Computed values

Compound  Symmetry  System  Method  Remark  Work function [eV]
Sc6MoAs2  P-62m  (10-10) surface, 18.8 Å film  PBEsol  -  2.94
Ca-Mg-Y-Zn compound CaMgYZn  P4mm, No. 99  (110) face, film thickness 7.6 Å  r2SCAN  -  3.17
Ba-Pt-Al compound BaPtAl$_{2}$  R3m, No. 160  (11$\bar{2}$0) face, film thickness 10.9 Å  PBEsol  -  3.23
Co2Sn3  P63/mmc  (0001) surface, 6.3 Å film  r2SCAN+rVV10  -  4.26
Ti-Nb-Ru compound TiNb$_{2}$Ru$_{3}$  P4/mmm, No. 123  (110) face, film thickness 8.6 Å  r2SCAN  -  4.44
Zr-Nb-Bi compound Zr$_{3}$NbBi  -  (001) slab, ca. 11 Å thick, in the ordered crystal's own setting  LDA  -  4.38
ordered Ta$_{0.2}$Nb$_{0.8}$Mn(101) slab  P4/mmm, No. 123  film thickness 11.9 Å  HSE06  -  3.70
FeAs$_{4}$ (iron arsenide)  C2/m, No. 12  (001) face, film thickness 4.6 Å  PBEsol  -  4.66
Ca2Ag  P-62m  (10-10) surface, 14.1 Å film  r2SCAN+SOC  -  2.70
Ni-Ag-In compound Ni$_{2}$AgIn$_{2}$  -  (0001) slab, ca. 10 Å thick, in the ordered crystal's own setting  HSE06  -  4.16
Hf$_{2}$ZrN$_{2}$ (hafnium zirconium nitride)  R3m, No. 160  (11$\bar{2}$0) face, film thickness 8.0 Å  r2SCAN  -  3.45
CaPt$_{2}$GaSi (calcium platinum gallium silicide)  P4/nmm, No. 129  (100) face, film thickness 6.2 Å  rev-vdW-DF2  doubtful  4.07